manganese at the coincidence-lattice interface of molybdenum (110) with the tantalum-terminated (0001) face of WC-type TaN, most stable site, one solute atom per 1.05 nm², matched at 15:14 surface cells, rotated by 0.4°, TaN strained by 1.4% and -0.7% | r2SCAN (remark: an idealized interface, with no sites tried inside the TaN) | minimum Mn-Mo distance from the solute 2.69 Å | minimum Mn-Ta distance from the solute 2.76 Å | Bader partial charge of the Mn impurity atom 0.17 e | Hirshfeld-partitioned magnetic moment of solute Mn 3.35 μ_B | Voronoi atomic volume of segregated Mn 16.3 Å³
Mn at the (530)[001] Σ17 symmetric tilt GB in bcc Mo, most stable site, one solute atom per 0.87 nm² | r2SCAN | minimum Mn-Mo distance from the solute 2.44 Å | Bader partial charge of the Mn impurity atom 0.03 e | Hirshfeld-partitioned magnetic moment of solute Mn 2.95 μ_B | Voronoi atomic volume of segregated Mn 15.6 Å³